DFT results

PBEsol run on monoclinic SrCa4S5 (strontium calcium sulfide) in C2/m, No. 12 finished: harmonic mean of the directional hole effective masses = 0.478 m0, modulus of rigidity (Hill average) = 39.90 GPa, VRH Young's modulus = 97.84 GPa, VRH Poisson's ratio = 0.226, longitudinal sound speed in the polycrystalline material = 6.209 km s⁻¹
r²SCAN run on monoclinic LuSc3C3 (lutetium scandium carbide) in Cc, No. 9 finished: harmonic mean of the directional hole effective masses = 0.186 m0, modulus of rigidity (Hill average) = 61.01 GPa, VRH Young's modulus = 155.0 GPa, alloy formation enthalpy from the I-43d parent compounds Sc4C3 and Lu4C3 = 9.627 meV per atom, VRH Poisson's ratio = 0.271, longitudinal sound speed in the polycrystalline material = 5.741 km s⁻¹
MS1 run on triclinic CaMg3Nb2N6 (calcium magnesium niobium nitride) in P1, No. 1 finished: harmonic mean of the directional hole effective masses = 0.675 m0, alloy formation enthalpy from the C2/c parent compounds Ca2NbN3 and Mg2NbN3 = 38.23 meV per atom
r²SCAN run on monoclinic Ba3Sr3S2Te2Se2 in P2/m, No. 10 finished: harmonic mean of the directional hole effective masses = 0.489 m0, modulus of rigidity (Hill average) = 23.97 GPa, VRH Young's modulus = 59.78 GPa, alloy formation enthalpy from the P2/m parent compounds Ba3STeSe and Sr3STeSe = 38.38 meV per atom, VRH Poisson's ratio = 0.247, longitudinal sound speed in the polycrystalline material = 3.969 km s⁻¹
LDA run on orthorhombic K2PdS2 (potassium palladium sulfide) in Cmc21, No. 36 (remark: doubtful) finished: harmonic mean of the directional hole effective masses = 1.505 m0
GAM run on tetragonal Zr3Ni4Bi2Sb2 (zirconium nickel bismuth antimonide) in I-42m, No. 121 finished: harmonic mean of the directional hole effective masses = 0.584 m0
AM05 run on cubic SnSi5N8 in F-43m, No. 216 finished: harmonic mean of the directional hole effective masses = 0.870 m0, alloy formation enthalpy from the Fd-3m parent compounds Si3N4 and Sn3N4 = 80.42 meV per atom
r²SCAN run on triclinic FrGaSSe in P-1, No. 2 finished: harmonic mean of the directional hole effective masses = 1.793 m0
PBEsol run on Mg4TeS3O16 in P-43m (remark: doubtful) finished: harmonic mean of the directional hole effective masses = 3.081 m0
PBEsol run on Fr2Ag4Cu2TeS3 in Cm finished: harmonic mean of the directional hole effective masses = 0.593 m0, alloy formation enthalpy from the C2/m parent compounds FrAg2CuTe2 and FrAg2CuS2 = 5.222 meV per atom
PBEsol run on K2LiAg3V2O8 in P-4 finished: harmonic mean of the directional hole effective masses = 1.625 m0
MGGAC run on monoclinic ScBi2SbTe6 in Pm, No. 6 finished: harmonic mean of the directional hole effective masses = 0.265 m0
rSCAN run on monoclinic ScIn2AlN4 (scandium indium aluminum nitride) in Pm, No. 6 finished: harmonic mean of the directional hole effective masses = 0.547 m0
HSE06 run on tetragonal Cs2N3Cl in P4/mbm, No. 127 (remark: doubtful) finished: harmonic mean of the directional hole effective masses = 3.092 m0
r2SCAN+D3(BJ) run on monoclinic Mo2SSe2Te in Cm, No. 8, two-dimensional crystal, 4 layers finished: harmonic mean of the directional hole effective masses = 1.044 m0
vdW-DF3-opt1 run on cubic CsBaIrH6 (cesium barium iridium hydride) in F-43m, No. 216 (remark: doubtful) finished: harmonic mean of the directional hole effective masses = 7.477 m0